Calculated properties

Compound  Symmetry  Theory  Result
orthorhombic BaSrSb2O7  Amm2  r2SCAN  average bond length from Ba to its 6 closest atoms 2.676 Å
monoclinic BaSrBi4S12  C2/m  HSE06  average bond length from Ba to its 6 closest atoms 3.159 Å; average bond length from Sr to its 6 closest atoms 3.091 Å
monoclinic Ba2CaPbSe4  P2/m  r2SCAN  average bond length from Ba to its 6 closest atoms 3.267 Å
monoclinic BaSr5S2Te2Se2  Pm  r2SCAN  average bond length from Ba to its 6 closest atoms 3.257 Å; average bond length from Sr to its 6 closest atoms 3.202 Å
monoclinic BaSr3La2O6  C2  r2SCAN  average bond length from Ba to its 6 closest atoms 2.732 Å; average bond length from Sr to its 6 closest atoms 2.608 Å